Compound & Case & Method & Remark & Shortest W–H bond [angstrom] & Longest W–H bond [angstrom] & Interatomic distance between bonded W and O atoms [angstrom] & Smallest bonded W–W distance [angstrom] & Length of the longest tungsten–tungsten bond [angstrom] \\
\hline
p(2×1)-O/W(110) (0.5 ML, threefold hollow) & surface W atom (bonded to 2 H, O and 10 W; 1.2 Å below the adsorbate-free surface's top heavy atom) beside the adsorbed product of the step H2 → H* + H* (H2 dissociates at a bond to H), adsorption density 0.88 nm⁻² & r2SCAN+rVV10 & the product may have lower forms & 1.85 & 2.07 & 2.08 & 2.67 & 3.23 \\